Calculated properties

LaPdGa2Si in Imm2, (100) surface, 12.5 Å film | TASK | average DOS within approximately ±0.2 eV of the Fermi level: 0.316 states/eV per atom
Hf5SSe8Te in Cm | PET-MAD-S 1.6+D3(BJ) (machine-learned potential) | enthalpy of formation: -1.5 eV per atom
CdHg2Se2Te in Cmc2_1, (110) facet, 13.2 Å thick | HSE | calculated direct band gap: 1.317 eV
Hf5Si4 in P4_12_12, Ta atom occupying a Hf lattice site (6-fold site), 1 out of 20 | GGA-PBEsol | substitution energy: 0.1 eV
Cu4Al3 in R3m, (11-20) facet, 6.8 Å thick | BLYP | average DOS within approximately ±0.2 eV of the Fermi level: 0.304 states/eV per atom
half-Heusler TmAuSn, Zr atom occupying a Tm lattice site, 1 out of 8 | MACE-MPA-0 (machine-learned potential) | substitution energy: 1.1 eV
Pd2Au7 in P-31m, Ni atom occupying an Au lattice site (next to 6 Au and 6 Pd), 1 out of 21 | r²SCAN | average DOS within approximately ±0.4 eV of the Fermi level: 0.465 states/eV per atom
CaMg5Ag2 in Immm, (010) facet, 4.3 Å thick | HSE | average DOS within approximately ±0.2 eV of the Fermi level: 0.710 states/eV per atom
Pd2AuSn4 in R-3m, (10-11) facet, 7.5 Å thick | r2SCAN+SOC | work function φ: 4.4 eV
ZrCrAlC in P-6m2 | BEEF-vdW (remark: doubtful: it includes the strain energy of another functional's geometry) | enthalpy of formation: -0.3 eV per atom
ZrNbV4 in F-43m | HSE12 | average DOS within approximately ±0.4 eV of the Fermi level: 1.092 states/eV per atom
RuIr2Co2, (0001)-oriented slab, thickness ≈ 10 Å, indices referred to the ordered cell, Cu substituted for the outermost Ir | GGA-PBEsol | average nearest-neighbour interatomic distance: 2.482 Å | z_max − z_min of the atomic positions: 7.897 Å | shortest interatomic distance between a substituted site and the remainder of the film: 2.474 Å
ordered Ti2MnRh2AuAl0.5Ga1.5 in Fmm2 | HSE | V/N: 14 Å³ per atom
ordered Zr0.75Ti0.25N in P-1, P atom occupying a N lattice site (next to 1 Ti and 5 Zr), 1 out of 16 | HSE | average DOS within approximately ±0.4 eV of the Fermi level: 0.324 states/eV per atom
NaLi4NBr2 in R-3m, (11-20) facet, 9.5 Å thick | HSE12s | EA: 1.9 eV
InAg6Al in P4/mmm | r²SCAN | calculated bandgap: 0.0 eV
La2PtSe in P6_3/mmc, (11-20) facet, 4.1 Å thick | HSE | calculated direct band gap: 0.368 eV
InGaAl4As6 in Pm, Zn atom occupying an Al lattice site (site 2 of 4), 1 out of 16 | DFT-LDA (remark: doubtful: it includes the strain energy of another functional's geometry) | substitution energy: 1.1 eV
Mn2CrCGe in I4/mcm | HSE03 | average DOS within approximately ±0.2 eV of the Fermi level: 0.408 states/eV per atom | spin polarization near EF: -35.82 % | maximum local spin moment: 2.575 μ_B
ordered HfS1.5Se0.5 in P3m1, As atom occupying a S lattice site (site 1 of 6), x_As = 4.17% | r2SCAN+D3(BJ) (remark: doubtful: the moment doesn't fit the electron count, so bands are partly filled on this k-mesh) | cell spin magnetic moment: 0.556 μ_B | maximum local spin moment: 0.172 μ_B
Pd2AgB in R3m | r²SCAN | average DOS within approximately ±0.4 eV of the Fermi level: 0.222 states/eV per atom
RhCo3Pt2 in P-3m1 | PET-OMat-S (machine-learned potential) | V/N: 13 Å³ per atom
K3ScH2F4 in C2/m | G0W0+BSE | electron–hole binding energy of the lowest direct excitonic state: 2.605 eV | E_opt (first bright exciton): 5.279 eV | index of refraction n at a wavelength of 589 nm accounting for electron-hole attraction: 1.512
Ti5Nb5Mo2 in C2/m, vanadium atom occupying a Nb lattice site (next to 2 Mo, 4 Nb and 8 Ti), x_V = 6.67% | HSE | average DOS within approximately ±0.4 eV of the Fermi level: 0.971 states/eV per atom
TaSn2 in P6_422, (0001) facet, 9.8 Å thick | GGA-PBEsol | surface formation energy: 1.4 J/m^2
K2PdF4 in P4/mmm, neutral vacant F site, simulation box of 28 atoms | r²SCAN | cell spin magnetic moment: 1 μ_B | maximum local spin moment: 0.598 μ_B
KLiZnTe2 in C2/m, (100) facet, 12.0 Å thick | HSE | EA: 2.3 eV
LaPd4Sn2 in I4/mcm, (101) surface, 11.7 Å film | PET-OMat-S (machine-learned potential) | surface formation energy: 1.0 J/m^2
L12 NbRu3 in Pm-3m, Mn substituting for Nb, 1 in 8 | r2SCAN+rVV10 (remark: doubtful) | substitution energy: 1.2 eV
VSbO5 in C2/c, neutral V vacancy, 28-atom cell | HSE | calculated largest energy gap near the Fermi level: 3.072 eV | calculated gap between the highest occupied and lowest unoccupied levels: 3.072 eV | cell spin magnetic moment: 3 μ_B | maximum local spin moment: 0.848 μ_B
HfPd2Ag in P4/mmm | WC | average DOS within approximately ±0.2 eV of the Fermi level: 0.322 states/eV per atom | average Fermi velocity: 6.601 10⁵ m/s
tavorite FeSO4F in C2/c, Br atom occupying an O lattice site (site 1 of 2), 1 out of 16 | GGA-PBEsol (remark: not the ground state) | calculated largest energy gap near the Fermi level: 0.511 eV | calculated gap between the highest occupied and lowest unoccupied levels: 0.000 eV